Computed values

* HfO2 (Pca21), interstitial vanadium (V, which isn't a vacancy), in the lowest form on its migration path: PBEsol (remark: depends on the cell's size; the supercell may bias an open shell's anisotropy; not checked against measurements) minimum principal component of the elastic dipole tensor, charge state +2, Fermi level at the valence band maximum (positive for expansion) 15.9 eV, second-largest principal value of the elastic dipole tensor P$_{ij}$ at q = +2 with the Fermi level at the valence band edge (positive sign for expansion) 18.8 eV, largest principal elastic dipole component, q = +2, Fermi level referenced to and set at the VBM (positive sign for lattice dilation) 32.6 eV